DFT results

## Ir(CH2CHCH2)3 + O3 + H2 thermal ALD of Ir on an Ir(111) substrate, reactants dosed in the order listed, doses: 10 Pa for 2 s then 100 Pa for 10 s then 100 Pa for 10 s, with 5 s purges
a mean-field microkinetic model on rev-vdW-DF2 (worse than guessing on published processes) results
remark: this model missed its lab check; the precursor already loosens a ligand as it lands; the model has no sink for the precursor's carbon, so any that stays limits growth; self-limited growth
net Ir atom uptake per ALD cycle at 200 °C: 1.5 atoms/nm²
net Ir atom uptake per ALD cycle at 300 °C: 1.4 atoms/nm²

## IrSi growth on Si-terminated IrSi(011) (unit cell with b < a < c) by thermal ALD with sequential pulses of Ir(acac)3 and Si3H8, doses: 10 Pa for 2 s then 100 Pa for 10 s, with 5 s purges, acac: acetylacetonate
a mean-field microkinetic model on optB88-vdW//rev-vdW-DF2 (worse than guessing on published processes) results
remark: this model missed its lab check; growth from the precursor alone may be false; the model has no sink for the precursor's carbon, so any that stays limits growth; unlimited, CVD-like growth from an endless supply of gas, off the film's composition, with solid SiO2 favoured
net Ir atom uptake per ALD cycle at 400 °C: 5.6 atoms/nm²
net Si atom uptake per ALD cycle at 400 °C: 9.3 atoms/nm²